We ran SevenNet-0 (machine-learned potential) on LaRu12B6 (R-3m) and found that its polycrystalline shear modulus in the Voigt-Reuss-Hill approximation is 47.81 GPa, its Young's modulus (Voigt–Reuss–Hill average) is 132.9 GPa, its C11 is 271.4 GPa, its C12 is 184.2 GPa, its C13 is 155.9 GPa and its C33 is 273.1 GPa.
We ran SevenNet-0+D3(BJ) (machine-learned potential) on Ca$_{2}$CdO$_{3}$ (#164) and found that its polycrystalline shear modulus in the Voigt-Reuss-Hill approximation is 58.00 GPa, its Young's modulus (Voigt–Reuss–Hill average) is 149.4 GPa, its C11 is 203.0 GPa, its C12 is 80.59 GPa, its C13 is 75.33 GPa and its C33 is 188.7 GPa.